According to r2SCAN, neutral Li in an interstitial position (Li_i) in trigonal Si2CGe [P3m1] (32 atoms per supercell) has a near-Fermi-level density of states (DOS, window half-width ≈ 0.4 eV) of 0.175 states/eV per atom.
At the PET-OMAD-S (machine-learned potential) level, the (11-20) rhombohedral GaAl3P2Sb2 surface [R3m] (film thickness 6.2 Å) shows a surface energy σ of 0.66 J m-2.
At the PW91 level, the (100) orthorhombic InGa2N3 surface [Cmc2_1] (film thickness 15.0 Å) shows a computed lowest direct bandgap of 1.131 eV.
At the PBE level, the (0001) surface of α-Ga2O3 [R-3c] (9.1 Å film) shows a surface energy σ of 0.90 J m-2.
According to r2SCAN, the (11-20) hexagonal Pt2CdSn surface [P-6m2] (film thickness 6.2 Å) has an electron work function of 4.58 eV.
At the r2SCAN level, cubic Ti2C shows a near-Fermi-level density of states (DOS, window half-width ≈ 0.4 eV) of 0.512 states/eV per atom.
At the PET-MAD-S 1.6 (machine-learned potential) level, tetragonal ScBSe3 [I-4m2] (remark: without LO-TO splitting) shows a top zone-centre optical mode of 590 cm^-1.
According to LDA, rhombohedral MnFeO3 [R3c] (remark: not the ground state) has a near-Fermi-level density of states (DOS, window half-width ≈ 0.4 eV) of 1.637 states/eV per atom, a highest spin moment of any atom of 0.001 μB and a spin polarization near the Fermi level of -27.78 %.
According to r2SCAN, Ga on the Mg site (GaMg) in C15b MgCu4Sn (1 out of 4) has an a of 6.985 angstrom, an avg. dopant–NN distance (16 neighbors) of 2.928 angstrom and a relative change in volume per atom of -0.195 %.
At the HSE06@PBE level, tetragonal LuNbO4 [I4_1/amd] shows a computed lowest direct bandgap of 6.061 eV.
At the r2SCAN level, a sheet of As2Se3 [P21/c] (3 layers) shows an electron effective mass of 0.73 mₑ.
According to PBE, orthorhombic Hf3ZrCN3 [Amm2] has a mean atomic volume of 12.0 A^3/atom.